r²SCAN+rVV10 gives the (10-11) surface of C69N4 (space group R3) (another cut) (remark: may be polar) a surface energy of 2.90 J/m^2.

r²SCAN+rVV10 gives AlMn2AgTe4(001) surface (space group I-42m) a surface energy of 0.51 J/m^2.

r²SCAN+rVV10 predicts that the (40-3) surface of Tl4SnS4 (space group C2/m) has a surface energy of 0.27 J/m^2.

r2SCAN gives Tc2NaKO6(201) surface (space group P4/mmm) a surface energy of 0.94 J/m^2.

r2SCAN gives the (10-10) surface of FeRu3 (space group P63/mmc) a surface energy of 2.76 J/m^2.

r²SCAN+rVV10 gives Hg3P2(0001) surface (space group R-3m) a surface energy of 0.23 J/m^2.

r²SCAN+rVV10 predicts that the (221) surface of LiCdIn3Bi4 (space group P-43m) has a surface energy of 0.51 J/m^2.

r2SCAN gives KAgNO3F(100) surface (space group P212121) a surface energy of 0.29 J/m^2.

r2SCAN predicts that zinc-blende BP(331) surface (remark: may be polar) has a surface energy of 2.42 J/m^2.

r²SCAN+rVV10 predicts that SnAg2Te2S(201) surface (space group Cmc21) (remark: perhaps lowered by a distortion) has a surface energy of 0.38 J/m^2.

r²SCAN+rVV10 gives Cs2S(10-11) surface (space group P63/mmc) a surface energy of 0.07 J/m^2.

r²SCAN+rVV10 predicts that Sn2Pb3Cs8S4(110) surface (space group P1) has a surface energy of 0.19 J/m^2.

r2SCAN predicts that AlTaOs2(111) surface (space group Fm-3m) has a surface energy of 3.75 J/m^2.

r2SCAN predicts that Au4V(121) surface (space group I4/m) has a surface energy of 1.08 J/m^2.

r²SCAN+D4 gives WNb2O5I6(100) surface (space group C2) a surface energy of 0.10 J/m^2.

r2SCAN predicts that the (0001) surface of Pt7Al3O6 (space group P-3m1) has a surface energy of 1.43 J/m^2.